Simulation summary

r2SCAN+rVV10 with HSE06 band edges predicts that the I4/m Nb5Te4 (110)/Pnma GeSe (100) contact (remark: this method failed a lab check: a barrier's change between two metals on one substrate) has an n-type barrier height of 0.549 eV and a p-type barrier height of 0.783 eV.

r2SCAN+rVV10 with HSE06 band edges gives the R-3m Bi (01-12)/Cmcm CaSO4 (001) contact (remark: this method failed a lab check: a barrier's change between two metals on one substrate) an n-type barrier height of 3.61 eV and a p-type barrier height of 4.61 eV.

r2SCAN+rVV10 with HSE06 band edges gives the Fm-3m Al (100)/P21/m ZrSe3 (001) contact (remark: this method failed a lab check: a barrier's change between two metals on one substrate) an n-type barrier height of 0.0609 eV and a p-type barrier height of 0.886 eV.

r2SCAN+rVV10 with HSE06 band edges gives the I4/mcm CoSn2 (100)/Fm-3m HfO2 (111) contact (remark: this method failed a lab check: a barrier's change between two metals on one substrate) an n-type barrier height of 1.86 eV and a p-type barrier height of 3.57 eV.

r2SCAN+rVV10 with HSE06 band edges predicts that the P-3m1 PtSe2 (0001)/I4/mmm BaO2 (001) contact (remark: this method failed a lab check: a barrier's change between two metals on one substrate) has an n-type barrier height of 2.85 eV and a p-type barrier height of 1.01 eV.

r2SCAN+rVV10 with HSE06 band edges predicts that the Fm-3m TiN (100)/R-3m RbTmO2 (0001) contact (remark: this method failed a lab check: a barrier's change between two metals on one substrate; 4f levels left out) has an n-type barrier height of 4.32 eV and a p-type barrier height of 0.799 eV.

r2SCAN with HSE06 band edges gives a Re/GaAs (001) stack (remark: this method failed a lab check: a barrier's change between two contacts on one III–V crystal; this method failed a lab check: a barrier's change between two nitrides or other such compounds on Si or Ge) an n-type barrier height of 0.754 eV and a p-type barrier height of 0.471 eV. When Re on GaAs is measured, the Schottky barrier for electrons is 0.87 eV (film, 1e+16 carriers per cm³, MOCVD-grown GaAs, metal deposited in UHV, I-V).

r2SCAN with HSE06 band edges predicts that a TaGe2/Si (111) stack has an n-type barrier height of 0.537 eV and a p-type barrier height of 0.582 eV.